Calculated properties

BiSbP2Te6 [Cm], (100) biaxial strain, ε∥ = -4.5%, ε⊥ = 0; vdW-DF3-opt1; electronic density of states near the Fermi level (within about 0.2 eV): 0.124 states/eV per atom; strain energy: 40.85 meV/atom; average in-plane stress (tensile positive): -5.286 GPa
RbCN [R3m]; r2SCAN; volume: 21.7 A^3/atom
cubic Laves phase NbCo2, uniaxially strained by -3.6% along [111]; r2SCAN (remark: doubtful: the average over energy may be far from the value at the Fermi level itself, and can even change the other way); electronic density of states near the Fermi level (within about 0.2 eV): 1.448 states/eV per atom
MgAg2MoSe4 [I-4]; r2SCAN (remark: not the ground state); incompressibility: 52 GPa
carbon disulfide (CS2) [P42/mnm], P = 0.5 GPa; HISS; calculated bandgap: 3.87 eV
Ti5Cu4Al [P4/mmm]; r2SCAN+rVV10; electronic density of states near the Fermi level (within about 0.2 eV): 1.161 states/eV per atom
Zr2VN3 [Immm], uniaxial ε_[100] = +1%, ε⊥ = 0; LDA; net magnetic moment μ: 0.19 Bohr magnetons per atom
AuAg [P21/m]; PBEsol; electronic density of states near the Fermi level (within about 0.2 eV): 0.260 states/eV per atom; ⟨vF⟩: 11.57 10⁵ m/s
LiMgLa2Co2Si4 [C222]; PBEsol; net magnetic moment μ: 0.10 Bohr magnetons per atom
SrZrSb [I4/mmm], under biaxial strain of +1.2% in the (001) plane; r2SCAN; strain perpendicular to the (001) plane: -1.016 %
niobium ditelluride (NbTe2) [Pa-3]; OFR2; electronic density of states near the Fermi level (within about 0.4 eV): 1.335 states/eV per atom
TaMnCoAl [F-43m], +1.6% biaxial strain in the (110) plane; PET-OMat-S+D3(BJ) (machine-learned potential); volume: 13.0 A^3/atom
Ti3Co2RuSi3 [Amm2]; r2SCAN; volume: 13.2 A^3/atom
CdZn5Se4Te2 [P31m], -0.8% biaxial strain in the (0001) plane; PET-MAD-S 1.6+D3(BJ) (machine-learned potential); strain energy: 1.108 meV/atom; average in-plane stress (tensile positive): -0.895 GPa
bismuth tungstate (Bi2WO6) [C2/m], uniaxial ε_[010] = -4.5%, ε⊥ = 0; PBEsol (remark: doubtful); harmonic mean of the directional hole effective masses: 2.616 m_0
SbSeCl [P63mc]; HSE06+D3; lattice constant a: 3.973 Å; lattice constant c: 12.54 Å; density: 4.573 g/cm^3; mean NN distance: 2.790 Å
BaSiP2O8 [C2/m], -2.4% biaxial strain in the (001) plane; HSE06 (remark: doubtful: two programs disagree under PBEsol); strain energy: 13.75 meV/atom
FeSn4 [P4/mcc]; LDA; electronic density of states near the Fermi level (within about 0.4 eV): 0.561 states/eV per atom
Sc2Zn [I4/mmm]; PBEsol; Debye characteristic temperature from elastic data: 378.7 K
HfV8Mo2W [P3m1], P = 2.5 GPa; r2SCAN; (V − V0)/V0: -1.145 %
Sc6CoSe2 [P-62m]; SevenNet-0 (machine-learned potential); incompressibility: 84 GPa
Zr8Fe2InGa5 [I4/mmm]; PBEsol; formation energy: -0.43 eV per atom
Sr2Ag2PSb [P-6m2], P = 1 GPa; HSE12 (remark: doubtful); calculated bandgap: 0.52 eV
Co2Ni3Si10 [Immm]; PBEsol; formation energy: -0.54 eV per atom